DFT-r2SCAN gives Nd4Ge3S12 (R3c) a B0 of 56 GPa.